r²SCAN predicts that W5Al2B4 [Immm] has a bulk modulus B0 of 284 GPa.